HSE12s predicts that the (101) tetragonal MgBa surface (P4/mmm) (slab thickness = 12.1 Å) (remark: doubtful: it includes the strain energy of another functional's geometry) has a surface energy per unit area of 0.41 J m-2. r2SCAN gives the (11-20) surface of LaIrNi2 (R3m) (6.3 Å film) a surface energy per unit area of 1.72 J m-2. r2SCAN gives the (11-20) surface of InSbSe2 (R-3m) (18.7 Å film) a surface energy per unit area of 0.27 J m-2. PBEsol+D3 predicts that the (11-20) surface of AgAlSe2 (P3m1) (7.4 Å film) (remark: doubtful: it includes the strain energy of another functional's geometry) has a surface energy per unit area of 0.44 J m-2. HSE06 predicts that the (010) monoclinic ordered MoP₁.₅As₀.₅ surface (Cm) (slab thickness = 4.7 Å) (remark: doubtful: it includes the strain energy of another functional's geometry) has a surface energy per unit area of 2.30 J m-2. r2SCAN predicts that the (100) orthorhombic SnV₅ surface (Cmmm) (slab thickness = 6.5 Å) has a surface energy per unit area of 2.37 J m-2. HISS predicts that the (110) monoclinic SrAsH surface (P2₁/m) (slab thickness = 6.3 Å) (remark: doubtful: it includes the strain energy of another functional's geometry) has a surface energy per unit area of 0.33 J m-2. r2SCAN predicts that the (112̄0) hexagonal ZnKSb surface (P6₃/mmc) (slab thickness = 9.0 Å) has a surface energy per unit area of 0.47 J m-2. PET-OMAD-S (machine-learned potential) gives the (001) cubic PtSbTe surface (P2₁3) (slab thickness = 9.8 Å) a surface energy per unit area of 0.41 J m-2. HISS+SOC gives the (010) surface of La3Al4Ge2 (C2/m) (4.3 Å film) (remark: doubtful: it includes the strain energy of another functional's geometry) a surface energy per unit area of 1.22 J m-2. r2SCAN predicts that the (100) surface of TiNi5Cu2 (I4/mmm) (9.0 Å film) has a surface energy per unit area of 2.37 J m-2. r2SCAN+D4 gives the (10-10) surface of CaAg2In (P63/mmc) (4.1 Å film) a surface energy per unit area of 1.05 J m-2.